Simulation summary

C₂₃H₁₁F₅O₂S₂ (#2), pressure: 1.5 GPa | sX-LDA | calculated direct band gap: 1.700 eV
Re₅Ni (#123) | DFT (PBEsol) | ΔEf: 0.11 eV per atom
Hg₅STe₄ (#44), biaxially strained by +3% in the (010) plane | Stillinger-Weber (force field) | total energy per atom referenced to zero strain: 10.70 meV per atom | mean biaxial stress (tension positive): 1.791 GPa
TbRu₄Au (#216), constrained to the TbMn₄Au lattice | DFT (PBEsol) | average nearest-neighbor distance: 2.596 Å | average Ru-site bond length (6 nearest neighbors): 2.462 Å